interstitially incorporated Ga in amorphous Ti42C17N41, relaxed from the largest voids, mean over sites | r2SCAN (remark: this method missed its lab check; a learned potential made the glass; single hops understate the barrier to diffusion) | lowest hopping barrier (single jump) 0.63 eV | solution energy at the easiest hop's saddle against bulk Ga 1.45 eV
interstitially incorporated Ag in amorphous Ta50Si20N30, relaxed from the largest voids, mean over sites | PBEsol on r²SCAN geometries (remark: the same calculation in r2SCAN missed its lab check; a learned potential made the glass; the glass settled further at some sites; single hops understate the barrier to diffusion) | lowest hopping barrier (single jump) 2.01 eV | solution energy at the easiest hop's saddle against bulk Ag 3.03 eV